Q: What does r2SCAN+rVV10 give for YPdAg (space group Pnma)?
A: The total magnetic moment per atom is 0.00 Bohr magnetons per atom.